surface oxygen on a monolayer Ru film on Pt(111) after 3 × 10⁻⁶ Torr·s of O2 at 600 K / the mean of r2SCAN and BEEF-vdW / adsorption energy of the last O atoms: -3.05 eV / mean O adsorption energy: -3.06 eV
oxygen on Ni(111), after 3 L of O2 at 300 K / the mean of r2SCAN and BEEF-vdW (remark: a bulk oxide is more stable) / adsorption energy of the last O atoms: -1.80 eV / mean O adsorption energy: -2.29 eV
oxygen on Rh(111) at -2% strain, after 5 L of O2 at 390 K / BEEF-vdW (VASP) / adsorption energy of the last O atoms: -1.62 eV / mean O adsorption energy: -1.70 eV